DFT results

DFT-PBEsol run on Hf₂ZrPd₄Si₄ (C2/m, monoclinic), neutral silicon self-interstitial, relative to the pure elements, supercell of 33 atoms finished: formation energy = 2.98 eV
DFT-HSE06 run on ScCu₂Zn₁₀ (P1̄, triclinic), neutral boron interstitial defect, relative to the pure elements, supercell of 26 atoms (remark: doubtful: it includes the strain energy of another functional's geometry) finished: formation energy = 1.91 eV
PBEsol+D3 run on MgAl2GeN4 (Pm), neutral Ge interstitial, 32-atom cell, from the pure elements (remark: doubtful: it includes the strain energy of another functional's geometry) finished: formation energy = 7.81 eV
SCAN+rVV10 run on Al₆P₄AsSb (Pm, monoclinic), neutral arsenic vacancy defect, relative to the pure elements, supercell of 48 atoms (remark: doubtful: it includes the strain energy of another functional's geometry) finished: formation energy = 4.30 eV
DFT (LDA) run on Ca6GeO8 (Fm-3m), neutral O interstitial, 30-atom cell, from the pure elements (remark: doubtful: it includes the strain energy of another functional's geometry) finished: formation energy = 0.03 eV
r²SCAN+SOC run on Au₃In₄Sn₂ (P3̄m1, trigonal), neutral tin self-interstitial, relative to the pure elements, supercell of 36 atoms (remark: doubtful: it includes the strain energy of another functional's geometry) finished: formation energy = 2.20 eV
SevenNet-l3i5 (machine-learned potential) run on MgLa₂GeO₆ (R3̄, rhombohedral), neutral oxygen vacancy defect, relative to the pure elements, supercell of 30 atoms finished: formation energy = 5.10 eV
DFT-HSE06 run on In₃As₂Sb (P3̄m1, trigonal), neutral copper interstitial defect, relative to the pure elements, supercell of 24 atoms (remark: doubtful: it includes the strain energy of another functional's geometry) finished: formation energy = -0.04 eV